At the DFT-PBE level, a neutral vacancy on the Ge sublattice in Mg$_{2}$SnGeO$_{6}$ (R3) (40-atom cell) shows a total spin moment per cell of 4 μB and a largest local magnetic moment (spin contribution) of 0.528 μB. According to DFT (LDA), a neutral Cu vacancy in Cu2CdO4 (I41/amd) (28-atom cell) (remark: doubtful: the moment doesn't fit the electron count, so bands are partly filled on this k-mesh) has a total spin moment per cell of 0.546 μB and a largest local magnetic moment (spin contribution) of 0.070 μB. According to DFT (LDA), a neutral vacancy on the B sublattice in AlBN$_{2}$ (Cm) (32-atom cell) has a total spin moment per cell of 3 μB and a largest local magnetic moment (spin contribution) of 0.447 μB. At the DFT-PBE level, a P atom occupying a C lattice site (5-fold site) in rhombohedral Al$_{4}$C$_{3}$ (1 in 12) (remark: doubtful) shows a total spin moment per cell of 0.104 μB and a largest local magnetic moment (spin contribution) of 0.003 μB. At the DFT-PBEsol level, a neutral Al-on-P antisite defect in InAlPSb (P3m1) (36-atom cell) (remark: doubtful: the moment doesn't fit the electron count, so bands are partly filled on this k-mesh) shows a total spin moment per cell of 1.499 μB and a largest local magnetic moment (spin contribution) of 0.096 μB. According to RPBE, a neutral native F interstitial in rutile-type CoF$_{2}$ (24-atom cell) has a total spin moment per cell of 25 μB and a largest local magnetic moment (spin contribution) of 2.727 μB. According to r2SCAN0, a Sb atom occupying a S lattice site (site 4 of 4) in ordered W$_{0.5}$Mo$_{0.5}$S$_{2}$ (R3m) (1 in 16) (remark: doubtful) has a total spin moment per cell of 0.500 μB and a largest local magnetic moment (spin contribution) of 0.094 μB. According to DFT-PBEsol, a Se atom occupying an I lattice site in ordered RbBr$_{0.5}$I$_{0.5}$ (P4/mmm) (1 in 8) has a total spin moment per cell of 1 μB and a largest local magnetic moment (spin contribution) of 0.341 μB. At the DFT-r2SCAN level, a neutral Na vacancy in Na4Li2MnCl8 (I4/mmm) (30-atom cell) shows a total spin moment per cell of 9 μB and a largest local magnetic moment (spin contribution) of 4.052 μB. According to HSE03, a P atom occupying a Te lattice site in wurtzite MgTe (P6$_{3}$mc) (under -0.75% of biaxial strain in the (0001) plane, 12.5% P) (remark: doubtful) has a total spin moment per cell of 0.250 μB and a largest local magnetic moment (spin contribution) of 0.076 μB. At the PBE+D3(BJ) level, a Mn atom occupying a Li lattice site in LiH$_{2}$N (P4$_{2}$/ncm) (25% Mn) (remark: doubtful: the moment doesn't fit the electron count, so bands are partly filled on this k-mesh) shows a total spin moment per cell of 4.239 μB and a largest local magnetic moment (spin contribution) of 3.734 μB. At the DFT-r2SCAN level, a neutral vacancy on the P sublattice (site 1 of 2) in ordered AlP$_{0.8}$As$_{0.2}$ (Cm) (30-atom cell) shows a total spin moment per cell of 0.998 μB and a largest local magnetic moment (spin contribution) of 0.062 μB.